First-principles data

Compound & Symmetry & System & Theory & Result \\
\hline
WPb2 & P6222 & at 1.5 GPa & PBE & lattice parameter a 5.532 Å; c 7.614 Å; crystallographic density D$_x$ 14.77 g/cm³; avg. NN distance r$_{NN}$ 2.986 Å; minimum first-shell coordination distance d$_{min}$ of W 2.986 Å; longest W–X distance (X = first-shell neighbor) 3.219 Å \\
cubic cupric telluride (CuTe) & Fm$\bar{3}$m & - & rev-vdW-DF2 & isotropic aggregate V$_S$ 1.743 km/s; Θ$_D$ (elastic) 213.8 K \\
monoclinic Mg$_2$CdCaSe$_4$ & Cm & biaxial ε$_∥$ = +2%, (001) plane & r²SCAN & lattice parameter a 16.34 Å; unit cell dimension b 4.441 Å; c 7.407 Å; crystallographic density D$_x$ 3.645 g/cm³; avg. NN distance r$_{NN}$ 2.622 Å; minimum first-shell coordination distance d$_{min}$ of Mg 2.567 Å \\
MgZnSe2 & P3m1 & - & PBE & lattice parameter a 4.147 Å; c 6.787 Å; crystallographic density D$_x$ 4.069 g/cm³; avg. NN distance r$_{NN}$ 2.513 Å; minimum first-shell coordination distance d$_{min}$ of Zn 2.486 Å; longest Zn–X distance (X = first-shell neighbor) 2.524 Å \\